We ran HSE03 on an atomically thin sheet of diantimony tritelluride (ε_biax = +6% in plane) and found that its ionization energy is 5.50 eV.
When an atomically thin sheet of Ta2BiYO4S4 is calculated with PBEsol (remark: doubtful), the ionization energy is 4.99 eV.
We ran HSE06@PBE on an atomically thin sheet of Si3C5 (ε_biax = +1.6% in plane) (remark: doubtful) and found that its ionization energy is 5.41 eV.
When an atomically thin sheet of GaAsSe2Te is calculated with PBE (remark: doubtful), the ionization energy is 5.45 eV.
When an atomically thin sheet of iron trichloride is calculated with LDA+U, the ionization energy is 7.71 eV.
We ran r2SCAN on a sheet of SnPtSe4 (+2% biaxial strain in its plane) and found that its ionization energy is 5.89 eV.
When a sheet of SnSSe (-0.8% biaxial strain in its plane) is calculated with HSE06 (remark: doubtful), the ionization energy is 6.72 eV.
We ran PBE on an atomically thin sheet of ordered PbS0.5Se0.5 (remark: doubtful) and found that its ionization energy is 4.42 eV.
When an atomically thin sheet of hafnium(IV) sulfide (ε_biax = +3% in plane) is calculated with MS2, the ionization energy is 6.84 eV.
When an atomically thin sheet of aluminium nitride is calculated with PBE+D4, the ionization energy is 5.32 eV.
When an atomically thin sheet of ScIn2SbSe2Te4 (using the Bi2ScSbSe2Te4 cell parameters) is calculated with PBEsol (remark: doubtful), the ionization energy is 5.47 eV.
We ran LAK on a sheet of SbI3 and found that its ionization energy is 6.35 eV.
When a sheet of CdCl2 is calculated with PBE+D3(BJ), the ionization energy is 7.99 eV.
We ran PBE on an atomically thin sheet of GeSb2SeTe3 (uniaxially strained in-plane by +2.4%, normal to a shortest lattice vector) (remark: doubtful) and found that its ionization energy is 5.81 eV.
We ran PBE on an atomically thin sheet of ordered CdS0.5Se0.5 (remark: doubtful) and found that its ionization energy is 4.86 eV.
When an atomically thin sheet of ordered In0.75Ga0.25Se is calculated with HSE06@PBE (remark: doubtful), the ionization energy is 6.33 eV.
We ran PBEsol on an atomically thin sheet of BiSb5Se3Te6 (uniaxially strained by -1.5% along a shortest lattice vector) and found that its ionization energy is 4.95 eV.
When an atomically thin sheet of ordered PtS0.5Se1.5 (ε_biax = +2.4% in plane) is calculated with PBEsol (remark: doubtful), the ionization energy is 5.91 eV.
We ran LAK on an atomically thin sheet of ScGe2SbS5 (remark: doubtful) and found that its ionization energy is 6.68 eV.
We ran PBEsol on an atomically thin sheet of ordered Sn0.5Ge0.5Te (remark: doubtful) and found that its ionization energy is 3.98 eV.
When a sheet of ZrSn2S5Se is calculated with PBE, the ionization energy is 6.55 eV.
We ran HSEsol on an atomically thin sheet of stannic selenide and found that its ionization energy is 6.55 eV.
We ran HSE06 on a sheet of H2ZnO2 and found that its ionization energy is 5.01 eV.
When an atomically thin sheet of FeCrBr6 is calculated with PBE, the ionization energy is 6.51 eV.
We ran PBEsol on an atomically thin sheet of ZrHf2S2Se4 (uniaxially strained in-plane by +2.25%, normal to a shortest lattice vector) and found that its ionization energy is 5.66 eV.
We ran r²SCAN+D3(BJ) on an atomically thin sheet of diantimony triselenide and found that its ionization energy is 5.54 eV.
When an atomically thin sheet of GeBiSbS4 is calculated with PBEsol (remark: doubtful), the ionization energy is 6.01 eV.
When an atomically thin sheet of ordered GeS0.5Se0.5 (ε_biax = +1.2% in plane) is calculated with r2SCAN, the ionization energy is 4.68 eV.
We ran MS2 on an atomically thin sheet of GeSb2Se4 (remark: doubtful) and found that its ionization energy is 4.91 eV.
When an atomically thin sheet of gallium monotelluride is calculated with HSE06, the ionization energy is 5.72 eV.
We ran HSE06@PBE on an atomically thin sheet of Ge3Si3P4As2 (ε_biax = +4% in plane) (remark: doubtful) and found that its ionization energy is 5.90 eV.
When an atomically thin sheet of Sn3HfS8 is calculated with r2SCAN, the ionization energy is 6.96 eV.